Calculations on Sc3SiSe2 (C2/c) with r2SCAN meta-GGA yield an electron–phonon coupling constant λ of 0.21, a percentage of the electron-phonon coupling constant λ from the three lowest branches of 7 %, a critical temperature for superconductivity of 0.00 K, a superconducting Tc from anisotropic theory of 0.00 K, a phonon-enhanced Sommerfeld coefficient of 5.5 mJ/(K² mol of formula units) and a total DOS at the Fermi level (both spins) of 0.32 per eV per atom.
Calculations on monoclinic CaW2O6 (C2/m) (temperature: 300 K) with r²SCAN+U yield a lattice thermal conductivity κ_L of an individual 100 nm crystallite along the a axis of 5.0 W m-1 K-1, a single-grain lattice thermal conductivity κ_l (b axis, 100 nm grain) of 5.5 W m-1 K-1 and a c-axis lattice thermal conductivity of a single 100 nm grain of 2.6 W m-1 K-1.
Calculations on mobile holes (h⁺) in cubic Ga8BiAs7 (F-43m) with r²SCAN+SOC (remark: The undoped crystal's own electrons and holes change the coefficient by 10 μV/K or more up to 10¹⁹ per cm³ at 300 K, up to 10¹⁹ at 600 K and up to 10²⁰ at 900 K, and the second set's often at heavier doping and lower temperature too. Those values, of which some even have their sign reversed, hang on the gap, and on giving electrons and holes the same relaxation time. r2SCAN can close a real gap) yield a S at carrier concentration 1e+18 cm⁻³ and T = 600 K of -39 μV/K, a S at carrier concentration 1e+19 cm⁻³ and T = 600 K of 136 μV/K, a S at carrier concentration 1e+20 cm⁻³ and T = 600 K of 140 μV/K and a S at carrier concentration 1e+21 cm⁻³ and T = 600 K of 50 μV/K.
With r2SCAN meta-GGA, we obtain for orthorhombic Ca4N2S (Cmcm) a nearest-neighbour bond length d(Ca–N) of 2.37 Å and a nearest-neighbour bond length d(Ca–S) of 2.73 Å.
Calculations on orthorhombic InNbF5 (Imma) with r²SCAN+rVV10 yield a magnetic moment of 0.14 μB/atom.
With r2SCAN meta-GGA, we obtain for triclinic MgIn2(BO3)2 (P-1) a vibrational free energy at 50 K of 88 meV per atom, a vibrational free energy at 100 K of 87 meV per atom, a vibrational free energy at 200 K of 78 meV per atom, a vibrational free energy at 298 K of 63 meV per atom, a vibrational free energy at 600 K of -16 meV per atom and a vibrational free energy at 1000 K of -172 meV per atom.
With r2SCAN meta-GGA, we obtain for orthorhombic BaY2O4 (Cmcm) a wavenumber of the most intense infrared band of 212 cm^-1, an intensity of the strongest infrared line of 1692 km/mol, a total intensity of the IR-active modes of 5977 km/mol and a maximum polar LO phonon wavenumber of 600 cm^-1.
With r²SCAN+SOC, we obtain for n-type conduction in tetragonal Mg2Rh5GeB2 (P4/mbm) (remark: The undoped crystal's own electrons and holes change the coefficient by 10 μV/K or more up to 10²¹ per cm³ at 300 K, up to 10²¹ at 600 K and up to 10²¹ at 900 K, and the second set's often at heavier doping and lower temperature too. Those values, of which some even have their sign reversed, hang on the overlap, and on giving electrons and holes the same relaxation time. r2SCAN can close a real gap) a S at carrier concentration 1e+18 cm⁻³ and T = 300 K of 22 μV/K, a S at carrier concentration 1e+19 cm⁻³ and T = 300 K of 22 μV/K, a S at carrier concentration 1e+20 cm⁻³ and T = 300 K of 22 μV/K and a S at carrier concentration 1e+21 cm⁻³ and T = 300 K of 9 μV/K.